Formula  Symmetry  Case  Method  Remark  Result
Pb2Si2CGe3  Cmm2, orthorhombic  -  DFT-r2SCAN  -  D(E) averaged from about 0.4 eV below to about 0.4 eV above EF 0.064 states/eV per atom
BiScSe2Te  -  atomically thin sheet  DFT-r2SCAN  doubtful  electron affinity (EA) 4.07 eV
InBP2  R3m  -  DFT-PBE  -  heat of formation 0.15 eV atom⁻¹
ordered PbGe0.5Si2.5  Cmm2, orthorhombic  +0.8% uniaxial strain along [001]  PET-OMat-S (machine-learned potential)  -  volume 25.5 A^3/atom
Nb2SnBaO6  P4/mmm, tetragonal  -  MACE-MPA-0 (machine-learned potential)  -  lowest q = 0 optical phonon frequency ν_opt (minus sign if imaginary) -36.50 cm^-1
HgPb2SeTe2  I4mm, tetragonal  -  r2SCAN+rVV10  -  D(E) averaged from about 0.2 eV below to about 0.2 eV above EF 0.401 states/eV per atom
WSnSe4  P2/m, monoclinic  at 1 GPa  DFT-PBE  -  computed Eg 0.00 eV
K2TeCl3Br3  R3m, rhombohedral  -  DFT-PBEsol  without LO-TO splitting  highest optical phonon frequency at Γ 261 cm^-1